ωB97X-D3(BJ) run on WBr5···SiF2 reactant complex on the gas-phase insertion pathway to W(SiBrF2)Br4, 2S+1 = 2 finished: W-Br distance (bond that the reaction breaks) = 2.58 Å, W-Br Mayer bond order (bond that the reaction breaks) = 0.69, W-Si distance (bond that the reaction forms) = 3.35 Å, W-Si Mayer bond order (bond that the reaction forms) = 0.03, Si-Br distance (bond that the reaction forms) = 2.65 Å, Si-Br Mayer bond order (bond that the reaction forms) = 0.49
ωB97X-D3(BJ) run on pre-reaction complex of the gas-phase protolysis WBr5 + CH3OH → W(CH3O)Br4 + HBr, 2S+1 = 2 finished: W-Br distance (bond that the reaction breaks) = 2.47 Å, W-Br Mayer bond order (bond that the reaction breaks) = 1.02, H-O distance (bond that the reaction breaks) = 0.97 Å, H-O Mayer bond order (bond that the reaction breaks) = 0.92, W-O distance (bond that the reaction forms) = 2.26 Å, W-O Mayer bond order (bond that the reaction forms) = 0.36